Computed values

Calculations on the gas-phase ion-pair formation e⁻ + WCl5(NH2) → WCl4(NH2)⁺ + Cl⁻ + e⁻ with r²SCAN-D4//ωB97X-D3(BJ) (remark: not checked against measurements) yield a thermochemical reaction threshold ΔE(0 K) of 6.71 eV.
Calculations on the gas-phase dissociative electron attachment e⁻ + Ag(dmae) → Ag⁻ + dmae (dmae: 2-dimethylaminoethoxo) with PBE0-D3(BJ)//ωB97X-D3(BJ) (remark: not checked against measurements) yield a thermochemical reaction threshold ΔE(0 K) of 0.77 eV.
With B2GP-PLYP-D3(BJ)//ωB97X-D3(BJ), we obtain for the gas-phase dissociative electron attachment e⁻ + TiCp(OH)3 → Ti(OH)3⁻ + Cp (remark: not checked against measurements) a thermochemical reaction threshold ΔE(0 K) of 2.93 eV.
Calculations on the gas-phase dissociative electron attachment e⁻ + Co(EtCp)H → Co(EtCp) + H⁻ with ωB97M-V//ωB97X-D3(BJ) (remark: not checked against measurements) yield a thermochemical reaction threshold ΔE(0 K) of 2.26 eV.
Calculations on the reaction RhBr(CO)3(g) + e⁻ → RhBr(CO)2(g) + CO⁺(g) + 2e⁻ with PBE0-D3(BJ)//ωB97X-D3(BJ) (remark: not checked against measurements) yield a thermochemical reaction threshold ΔE(0 K) of 15.42 eV.
Calculations on the gas-phase dissociative electron attachment e⁻ + GaMe(AsH3) → Ga(AsH3)⁻ + CH3 with CCSD(T)//ωB97X-D3(BJ) (remark: not checked against measurements) yield a thermochemical reaction threshold ΔE(0 K) of 2.22 eV.
Calculations on the reaction Pt(CO)2(NH3)(g) + e⁻ → Pt(CO)(NH3)(g) + CO⁺(g) + 2e⁻ with r²SCAN-D4//ωB97X-D3(BJ) (remark: not checked against measurements) yield a thermochemical reaction threshold ΔE(0 K) of 14.75 eV.
Calculations on the gas-phase dissociative ionization e⁻ + Si(NMe2)(OMe) → Si(OMe) + NMe2⁺ + 2 e⁻ with r²SCAN-D4//ωB97X-D3(BJ) (remark: not checked against measurements; a ground state's spin is unsure; the ion is taken intact, though it has a lower isomer) yield a thermochemical reaction threshold ΔE(0 K) of 12.34 eV.
With CCSD(T)//ωB97X-D3(BJ), we obtain for Br⁻ formation from gaseous SiClBr2 by electron-induced ion-pair dissociation, leaving SiClBr⁺ (remark: not checked against measurements) a thermochemical reaction threshold ΔE(0 K) of 8.26 eV.
Calculations on the gas-phase DEA reaction GeBrI2 + e⁻ → GeI2⁻ + Br with ωB97M-V//ωB97X-D3(BJ) (remark: not checked against measurements) yield a thermochemical reaction threshold ΔE(0 K) of -0.33 eV.
Calculations on O⁻ formation from gaseous VOBr by electron-induced ion-pair dissociation, leaving VBr⁺ with r²SCAN-D4//ωB97X-D3(BJ) (remark: not checked against measurements; an electronic state is unsure) yield a thermochemical reaction threshold ΔE(0 K) of 12.38 eV.
Calculations on the gas-phase dissociative ionization e⁻ + Mo(NtBu)F2 → Mo(NtBu)F⁺ + F + 2 e⁻ with B2GP-PLYP-D3(BJ)//ωB97X-D3(BJ) (remark: not checked against measurements; spin-contaminated) yield a thermochemical reaction threshold ΔE(0 K) of 12.82 eV.
Calculations on the gas-phase dissociative ionization e⁻ + GeMe3I → GeMe3⁺ + I + 2 e⁻ with r²SCAN-D4//ωB97X-D3(BJ) (remark: not checked against measurements) yield a thermochemical reaction threshold ΔE(0 K) of 9.50 eV.
Calculations on dissociative ionization of gaseous InCl2(NiPr2) to InCl2⁺ + NiPr2 + 2e⁻ by electron impact with ωB97M-V//ωB97X-D3(BJ) (remark: not checked against measurements) yield a thermochemical reaction threshold ΔE(0 K) of 10.55 eV.
Calculations on dissociative electron attachment to gas-phase NiPr yielding H⁻ and (CH3)2CN (parent molecule: isopropylnitrene) with CCSD(T)//ωB97X-D3(BJ) (remark: not checked against measurements) yield a thermochemical reaction threshold ΔE(0 K) of 0.42 eV.
Calculations on the gas-phase DEA reaction RuH2F2 + e⁻ → RuHF2⁻ + H with ωB97M-V//ωB97X-D3(BJ) (remark: not checked against measurements) yield a thermochemical reaction threshold ΔE(0 K) of 0.35 eV.